DFT results

formula & symmetry & system & method & remark & result \\
\hline
CdIn$_2$SnO$_6$ & No. 146 & +3% [1$\bar{1}$00] uniaxial strain & DFT-PBEsol & - & E$_{strain}$ 5.774 meV atom⁻¹; σ$_{uniaxial}$ (tensile > 0) 4.798 GPa \\
Zn4Se3Te & Cm & - & DFT-PBEsol & - & electron band mass 0.09 m0 \\
RhPSe & No. 198 & - & PBEsol+DMFT & - & maximum long-time d-shell magnetic moment in the paramagnetic phase 0.060 Bohr magnetons; max. instantaneous d moment 1.178 Bohr magnetons \\
ScGaAl$_2$N$_4$ & No. 6 & -1% biaxial strain parallel to (100) & DD-RSH-CAM & - & computed smallest valence-to-conduction band gap at the same k-point 5.050 eV \\
Ca$_3$MgCu$_2$ & No. 123 & -0.5% biaxial strain parallel to (100) & DFT-r2SCAN & without LO-TO splitting & highest optical phonon frequency at Γ 211 cm-1 \\
PdAuNiSn2 & P3m1 & -0.5% biaxial strain in the (10-10) plane & DFT-HSE06 & - & mean density of states in a window of roughly ±0.2 eV centred on E$_F$ 0.273 states/eV per atom; E$_{strain}$ 0.432 meV atom⁻¹; mean in-plane stress (negative in compression) -0.705 GPa \\
Ga4BP4Sb & R3m & at 6 GPa & DFT-PBEsol & - & mean density of states in a window of roughly ±0.2 eV centred on E$_F$ 0.121 states/eV per atom \\
Cu2SnSiO6 & Pmm2 & - & LDA+U & not the ground state & hole eff. mass (directional harmonic avg.) 1.672 m0; largest local magnetic moment (spin contribution) 0.662 Bohr magnetons \\
ZrTe (zirconium monotelluride) & No. 187 & +2.4% biaxial strain parallel to (10$\bar{1}$0) & rev-vdW-DF2 & - & frequency of the lowest Γ-point optical mode (negative values denote imaginary frequencies) 186.9 cm-1 \\
Al$_4$P$_3$As & No. 38 & - & DFT-r2SCAN & - & V/N 21 Å³ per atom \\
InGa$_3$P$_3$Sb & No. 160 & under biaxial strain of +1% in the (0001) plane, other dimensions fixed & DFT-r2SCAN & without LO-TO splitting & highest optical phonon frequency at Γ 359 cm-1 \\
CrAs$_2$ (chromium diarsenide) & No. 58 & - & DFT-PBEsol & not the ground state & Debye temperature derived from elastic moduli 391.0 K \\